{"formula": "MgZnSnF6", "sg": "P312", "xc": "r2SCAN meta-GGA", "gap slope with pressure [meV/GPa]": -65.5, "theoretical gap slope with log volume [eV]": 4.82, "theoretical least direct gap slope with log volume [eV]": 4.21, "hydrostatic bulk modulus [GPa]": 73.6}
{"formula": "Ag2MnGeSe4", "sg": "Pmn21", "xc": "r2SCAN+rVV10", "gap slope with pressure [meV/GPa]": 44.1, "theoretical gap slope with log volume [eV]": -2.20, "theoretical least direct gap slope with log volume [eV]": -2.20, "log moment slope with log volume": 0.08, "hydrostatic bulk modulus [GPa]": 49.9}
{"formula": "Te3Cl2", "sg": "P21/c", "xc": "r2SCAN+rVV10", "gap slope with pressure [meV/GPa]": -66.1, "theoretical gap slope with log volume [eV]": 1.22, "theoretical least direct gap slope with log volume [eV]": 1.26, "hydrostatic bulk modulus [GPa]": 18.5}
{"formula": "CsNdHgSe3", "sg": "Cmcm", "xc": "r2SCAN+rVV10", "remark": "4f levels left out", "gap slope with pressure [meV/GPa]": 22.6, "theoretical gap slope with log volume [eV]": -0.56, "theoretical least direct gap slope with log volume [eV]": -0.56, "hydrostatic bulk modulus [GPa]": 25.0}
{"formula": "PCl5", "sg": "C2/m", "xc": "r2SCAN+rVV10", "gap slope with pressure [meV/GPa]": 107, "theoretical gap slope with log volume [eV]": -1.58, "theoretical least direct gap slope with log volume [eV]": -1.38, "hydrostatic bulk modulus [GPa]": 14.8}
{"formula": "TiVCoAl", "sg": "F-43m", "xc": "r2SCAN meta-GGA", "gap slope with pressure [meV/GPa]": -7.8, "theoretical gap slope with log volume [eV]": 1.20, "log moment slope with log volume": 1.12, "hydrostatic bulk modulus [GPa]": 154}
{"formula": "FePO4·H2O", "sg": "C2/c", "xc": "r2SCAN+U", "gap slope with pressure [meV/GPa]": 15.3, "theoretical gap slope with log volume [eV]": -1.03, "theoretical least direct gap slope with log volume [eV]": -1.03, "log moment slope with log volume": 0.04, "hydrostatic bulk modulus [GPa]": 67.3}
{"formula": "Ba3GeO5", "sg": "P-43m", "xc": "r2SCAN meta-GGA", "gap slope with pressure [meV/GPa]": 18.7, "theoretical gap slope with log volume [eV]": -1.44, "theoretical least direct gap slope with log volume [eV]": -1.44, "hydrostatic bulk modulus [GPa]": 77.2}
{"formula": "Ba2CaWO6", "sg": "C2/m", "xc": "r2SCAN meta-GGA", "gap slope with pressure [meV/GPa]": 13.2, "theoretical gap slope with log volume [eV]": -1.63, "theoretical least direct gap slope with log volume [eV]": -1.74, "hydrostatic bulk modulus [GPa]": 124}
{"formula": "Rb3BiSe3", "sg": "P213", "xc": "r2SCAN+rVV10", "gap slope with pressure [meV/GPa]": -11.0, "theoretical gap slope with log volume [eV]": 0.16, "theoretical least direct gap slope with log volume [eV]": 0.14, "hydrostatic bulk modulus [GPa]": 14.4}
{"formula": "FeAs4", "sg": "C2221", "xc": "r2SCAN meta-GGA", "gap slope with pressure [meV/GPa]": 16.3, "theoretical gap slope with log volume [eV]": -1.81, "theoretical least direct gap slope with log volume [eV]": -2.02, "hydrostatic bulk modulus [GPa]": 111}
{"formula": "C8H12N2O8Zn", "sg": "P21/c", "xc": "r2SCAN+rVV10", "gap slope with pressure [meV/GPa]": 83.5, "theoretical gap slope with log volume [eV]": -1.71, "theoretical least direct gap slope with log volume [eV]": -1.79, "hydrostatic bulk modulus [GPa]": 20.5}